Computed values

Task: estimate the transition-state theory with Eckart tunneling on PBE0-D3(BJ)//ωB97X-D3(BJ) result for the gas-phase abstraction Ru(EtCp)(dmpd) + CH3 → Ru(cyclo[C(CHCH3)CHCHCHCH])(dmpd) + CH4 (dmpd: 2,4-dimethylpentadienyl) (remark: not checked against measurements).
Answer: log10 of the bimolecular rate constant in cm³/(molecule·s) at 100 °C (high-pressure limit) -16.4, log10 of the bimolecular rate constant in cm³/(molecule·s) at 200 °C (high-pressure limit) -15.8, log10 of the bimolecular rate constant in cm³/(molecule·s) at 300 °C (high-pressure limit) -15.4 and log10 of the bimolecular rate constant in cm³/(molecule·s) at 400 °C (high-pressure limit) -15.0

Q: What does transition-state theory with Eckart tunneling on CCSD(T)//ωB97X-D3(BJ) give for the gas-phase conversion of SiH<sub>4</sub> to SiH<sub>3</sub>Cl via protonolysis by HCl with release of H<sub>2</sub> (remark: the same calculation in ωB97M-V missed its lab check on rates)?
A: The log10 of the bimolecular rate constant in cm³/(molecule·s) at 100 °C (high-pressure limit) is -35.1, the log10 of the bimolecular rate constant in cm³/(molecule·s) at 200 °C (high-pressure limit) is -30.2, the log10 of the bimolecular rate constant in cm³/(molecule·s) at 300 °C (high-pressure limit) is -26.9 and the log10 of the bimolecular rate constant in cm³/(molecule·s) at 400 °C (high-pressure limit) is -24.6.

Q: What does HSE06 give for nitrogen vacancy near the Si<sub>3</sub>N<sub>4</sub>/Si(001) interface (2.3 Å from interface 2 in a-Si<sub>3</sub>N<sub>4</sub>, coordinated by 3 Si) (remark: one site in one model)?
A: The spin-only total magnetic moment of the supercell, charge state +1 is 0.00 μ_B and the nearest Si–Si spacing across the vacancy for q = +1 is 2.46 angstrom.

Task: estimate the HSE06 result for interstitial H near the interface of fully strained Si<sub>0.5</sub>Ge<sub>0.5</sub> on Si(001) (7.4 Å inside Si<sub>0.5</sub>Ge<sub>0.5</sub> from interface 1, neighbours 1 Ge + 1 Si (charge +1) and 1 Si (charge -1)) (remark: one site in one model; this method missed its lab check).
Answer: Fermi-contact term A<sub>iso</sub> for Ge-73, atom of highest spin density, q = 0 -86.6 MHz

Task: estimate the harmonic transition-state theory on optB88-vdW//rev-vdW-DF2 result for the step from cyclo[C(CH<sub>2</sub>CH<sub>3</sub>)(O)CHCCHCH]* and O* (initial state) to cyclo[C(CH<sub>2</sub>CH<sub>3</sub>)(O)CCCHCH]* and OH* (final state) on the Rh(211) facet (remark: the same calculation in rev-vdW-DF2 missed its lab check on barriers).
Answer: log10 k<sub>fwd</sub> (s⁻¹ per site, unit coverages) at 200 °C 3.7, log10 k<sub>fwd</sub> (s⁻¹ per site, unit coverages) at 300 °C 5.4, log10 k<sub>fwd</sub> (s⁻¹ per site, unit coverages) at 400 °C 6.6 and log10 of the reverse rate constant in s⁻¹ at 300 °C, per site at unit coverages 2.4

Q: What does RPBE//r2SCAN+rVV10 give for the reaction Ru(EtCp)(dmpd) → Ru(EtCp)* + dmpd* (Ru(EtCp)(dmpd) = (2,4-dimethylpentadienyl)(ethylcyclopentadienyl)ruthenium) on clean (111) facet of Cu (simulation cell cross-section 0.88 nm²) (remark: not checked against measurements)?
A: The ΔE<sub>rxn</sub> (separated reactants → adsorbed products, surface annealed) is 2.21 eV.

Q: What does LDA give for polar orthorhombic (Pca21) HfO2 with Cr on 12.5% of the cation sites and compensating vacancies on 3.12% of the O sites (stress-free, one quasi-random Hf28Cr4O62 cell, single domain, axis 1 the long one and 3 along the polarization as counted from fluorite) (remark: not checked against measurements)?
A: The elastic modulus C44 is 81 GPa, the elastic modulus C55 is 77 GPa and the elastic modulus C66 is 111 GPa.

Q: What does r2SCAN on r2SCAN+rVV10 geometries give for a surface O atom (bonded to 3 Hf, and to Si of the adsorbate; 1.0 Å below the adsorbate-free surface's top heavy atom) beside intact adsorbed Si2Cl6 on surface-hydroxylated m-HfO<sub>2</sub>(-111) (2.3 OH_t and 2.3 OH_br per nm²) (adsorbed at a surface density of 0.76 × 10¹⁴ per cm²) (remark: partly dissociated, with a bond stretched by over 18%; at best metastable, as a reacted form is lower)?
A: The O Bader charge (ground state) is -1.49 e and the Bader charge of O with the core hole (hole charge included) is -0.90 e.

Q: What does HSE06 ΔSCF on r2SCAN+rVV10 geometries give for an O atom (bonded to 2 H, and to Mg of the surface; donating an H bond to O) of intact adsorbed H2O on bare, unpassivated (100) MgO (adsorbed at a surface density of 0.71 × 10¹⁴ per cm²) (remark: not checked against measurements)?
A: The O 1s CLS relative to O coordinated to 2 H in an isolated H<sub>2</sub>O molecule is -2.01 eV.

Q: What does r²SCAN give for polar orthorhombic (Pca21) HfO<sub>2</sub> with 12.5% Ce on the cation sites, the dopants filling adjacent cation planes in turn, normal to the b axis (uniform P → −P switching, O through the cation planes via Pbcm, unstressed Hf<sub>28</sub>Ce<sub>4</sub>O<sub>64</sub> cell) (remark: the same calculation in r2SCAN+rVV10 missed its lab check; real films switch at far lower fields)?
A: The intrinsic coercive field for forward switching, from the steepest slope of the energy path is 16.6 MV/cm and the intrinsic coercive field from max. dE/dP along the path, backward switching is 16.7 MV/cm.

Task: estimate the PBE0-D3(BJ)//ωB97X-D3(BJ) result for the gas-phase EI fragmentation pathway C<sub>2</sub>H<sub>5</sub>Br + e⁻ → CH<sub>3</sub>CHBr + H⁺ + 2e⁻ (parent molecule: bromoethane).
Answer: thermochemical threshold E<sub>th</sub>(0 K) 17.63 eV

Q: What does RPBE on r2SCAN geometries give for an added Rh atom in a-W<sub>50</sub>Si<sub>20</sub>N<sub>30</sub> (initially placed in the largest voids and relaxed, averaged over sites) (remark: not checked against measurements; a learned potential made the glass)?
A: The dissolution energy relative to bulk Rh is 0.19 eV.

Q: What does ωB97M-V//ωB97X-D3(BJ) give for the gas-phase dissociative electron attachment e⁻ + Mg(iPr-amd) → Mg + iPr-amd⁻ (iPr-amd: N,N'-diisopropylacetamidinato) (remark: not checked against measurements)?
A: The thermochemical threshold E<sub>th</sub>(0 K) is 0.38 eV.

Q: What does LDA give for a (101) superlattice of rutile TiO2 and ZrO2 (1 and 1 cation planes in turn, stress-free, space group Pc, the ideal rutile cell's axes) (remark: not checked against measurements; the cell is polar, so this may be a frozen ferroelectric's response; undoped rutile TiO2 comes out much too soft)?
A: The point-charge polarization with formal ionic charges is 13.5 μC/cm².

Q: What does HSE06 give for Y on Hf's site near the interface of monoclinic HfO2(001) on amorphous SiO2 (0.9 Å into the monoclinic HfO2 from interface 2, at a site bonded to 7 O, Fermi level at the VBM of monoclinic HfO2, against hcp Y and hcp Hf) (remark: one site in one model; a hybrid's energy for a metal is a doubtful reference; not checked against measurements)?
A: The E^f (q = +1) is 0.87 eV, the E^f (q = 0) is 2.41 eV and the E^f (q = -1) is 3.86 eV.

Task: estimate the r²SCAN result for near-interface W_Ga plus H in an a-HfO<sub>2</sub>/a-InGaZnO<sub>4</sub> stack (at a depth of 2.8 Å in amorphous InGaZnO<sub>4</sub> from interface 1) (remark: one site in one model; this method missed its lab check).
Answer: O–H separation at charge state +4 1.003 angstrom, ν̃_harm(O-H), charge state +4 2974 cm^-1 and harmonic O-D stretch wavenumber at charge state +4 2165 cm^-1